DFT results

With LAK ΔSCF on r2SCAN geometries, we obtain for an In atom (neighbours O at 2.05, 2.12, 2.15, 2.15, 2.25 and 2.28 Å; nearest metal Zn at 3.18 Å) in In-Zn-O in the amorphous phase (In:Zn at. ratio 5:1) (defect-free, melt-quenched sample 6) (remark: not checked against measurements; a learned potential made the glass) a core-level In 3d binding-energy shift (relative to its element's mean in the defect-free film) of -0.34 eV.
Calculations on Ca on Al's site next to Si on Al's site in wurtzite AlN (P63mc) (charge +1, spin 1/2, about C1 symmetry, nucleus: Ca with 5 N at 2.17 to 2.88 Å, part of the defect, 2.22 Å from the atom with the most spin) with r2SCAN on HSE06 geometries (remark: the isotropic part lacks core polarization) yield an isotropic ⁴³Ca hyperfine coupling a of -9.65 MHz and an axial ⁴³Ca hyperfine coupling b (A∥ = a + 2b) of -8.23 MHz.
With DFT-r2SCAN, we obtain for one additional F atom incorporated in an amorphous Ta50N32O18 matrix (in one cell, at the highest saddle of the easiest endless path, with nearby atoms O 2.14, Ta 2.20, O 2.33, O 2.34, Ta 2.35, Ta 2.41 Å away, without zero-point energy) (remark: not checked against measurements; a cell of the glass isn't fully settled; the settled glass's own saddles weren't calculated, which makes the barrier unsure; for H in metallic glasses such barriers are mostly above the measured ones; a learned potential made the glass) an activation energy of permeation (per atom, from F2 gas) of -0.74 eV.
With RPBE//rev-vdW-DF2, we obtain for the reaction SiCl* → Cl* + Si* on Ni-terminated δ-Ni2Si(100) (axes b < a < c) precovered with 3.8 SiCl per nm² (A = 1.05 nm²) an activation barrier from the adsorbed reactant of 0.73 eV and a reverse activation barrier from the separately adsorbed products of 0.66 eV.
With DFT-r2SCAN, we obtain for O on F's site in CaF2 (Fm-3m) (net spin 0 μB at charge +1 and 1 μB at charge 0) (remark: such values missed their lab check) a relaxation energy (charge 0, from the geometry of charge +1) of 5.19 eV.
With DFT-r2SCAN, we obtain for a Ga atom (neighbours O at 1.85, 1.86, 1.88 and 1.88 Å; nearest metal Ga at 3.13 Å; 4.32 Å from the defect) at an O vacancy holding one H (charge 0; as H on metal; the missing O was bonded to 2 Ga and 2 Zn; nearest metals Zn at 1.9 Å, Ga at 2.0 Å, Zn at 2.4 Å, Ga at 2.4 Å and Zn at 3.4 Å) in Ga-Zn-O in the amorphous phase (Ga:Zn at. ratio 2:1) (remark: not checked against measurements; a learned potential made the glass; it may ionize in a larger cell; this method's Ga and In couplings were 30 to 70% too small in two measured radicals; the isotropic part lacks core polarization; this form is never the stable one in HSE06) an isotropic ⁶⁹Ga hyperfine coupling of 156 MHz, a principal ⁶⁹Ga hyperfine value (smallest in size) of 153 MHz, a principal ⁶⁹Ga hyperfine value (middle in size) of 154 MHz and a principal ⁶⁹Ga hyperfine value (largest in size) of 161 MHz.
Calculations on an In atom (bonded to 6 O; 2.78 Å from the defect) at an O vacancy (charge +2; the missing O was bonded to 1 In, 2 Ga and 1 Zn; nearest metals In at 2.1 Å, Zn at 2.3 Å, Ga at 2.4 Å, Ga at 2.4 Å and In at 2.8 Å) in amorphous In-Ga-Zn oxide (In:Ga:Zn = 1:3:2) with DFT-r2SCAN (remark: not checked against measurements; a learned potential made the glass; without the cell's charged background, about 0.2 eV higher per unit of positive charge; with the core hole its sign may differ) yield an initial-state In 1s binding-energy shift (relative to its element's mean in the defect-free film) of 0.12 eV and an initial-state In 1s binding-energy shift (relative to the same atom without the defect) of 0.08 eV.
With PBEsol ΔSCF on r2SCAN+rVV10 geometries, we obtain for a C atom (in C9H17N2Zr; bonded to 3 H and N; one of 4 alike) of the adsorbed product of the step Si-H* + ZrCp(NMe2)3 → Si-Zr(C5H5)(NMe2)2* + HNMe2 on H/Si0.5Ge0.5(100)-(2×1) with two H per dimer, one on each atom (adsorption density 0.82 nm⁻²) (remark: its lab check passed, but had no case like this; one random arrangement of the alloy; the product may have lower forms) a core-level C 1s binding energy (from the vacuum level of the adsorbate-free surface, calibrated to one measured line) of 290.40 eV.
With optB88-vdW//rev-vdW-DF2, we obtain for TiI4 adsorbed on Al-terminated Al3Ti(110) precovered with 6.4 I per nm² (A = 1.4 nm²) (remark: the same calculation in rev-vdW-DF2 missed its lab check on clean surfaces; the layer has a lower arrangement that the search missed; it binds differently on the clean surface) a change in adsorption energy from the clean surface (positive if weaker) of 1.64 eV.
With DFT-r2SCAN, we obtain for Ga-doped rocksalt ZnO with Ga on 4.17% of cation sites and charge-compensating cation vacancies on 2.08% (zero stress, one Zn45Ga2O48 special quasirandom structure (SQS)) (remark: the same calculation in HSE06 missed its lab check) a computed band gap (counting any defect levels) of 1.5 eV.
Calculations on an adlayer of hfac on Ir(100) (1.86 nm² cell, hfac: hexafluoroacetylacetonate) with rev-vdW-DF2 yield a work function (0.5 per nm²) of 6.01 eV, a mean Bader charge per adsorbate (0.5 per nm²) of -1.02 e, a work function (1.1 per nm²) of 6.16 eV, a mean Bader charge per adsorbate (1.1 per nm²) of -0.99 e, a work function (1.6 per nm²) of 6.26 eV and a mean Bader charge per adsorbate (1.6 per nm²) of -0.97 e.
With DFT-HSE06, we obtain for Ge on Zr's site next to Ge on Zr's site in monoclinic ZrO2 (P21/c) (charge -1, spin 1/2, about C1 symmetry, nucleus: O with 3 Zr at 2.13 to 2.24 Å and 1 Ge at 2.41 Å, 2.41 Å from the atom with the most spin) (remark: this charge is never the stable one) an isotropic ¹⁷O hyperfine coupling a of -50.2 MHz, an axial ¹⁷O hyperfine coupling b (A∥ = a + 2b) of -12.2 MHz, a quadrupole coupling eQVzz/h of ¹⁷O of -0.74 MHz, a field-gradient asymmetry η of 0.89, a net spin on the atom (in its Voronoi cell) of 0.086 electrons and a net s spin on the atom (in its PAW sphere) of 0.006 electrons.